First-principles data

the reaction Ir(C2H4)2(Cp)* → Ir(C2H4)(Cp)* + C2H4* on Ir(111) precovered with 3.7 NH per nm² (1.61 nm² cell) was studied in rev-vdW-DF2 (remark: the layer has a lower arrangement that the search missed; the search may have missed a lower arrangement of the layer; a lower path, on which other bonds change too, may exist; DFT didn't follow the whole path), where its transition-state Ir–C bond length for the bond being broken equals 3.10 Å, its imaginary frequency of the transition state (magnitude, rigid slab) equals 33 1/cm, its net Bader charge of the adsorbate at the transition state equals -0.04 e and its ZPE difference between transition state and initial state equals -0.08 eV.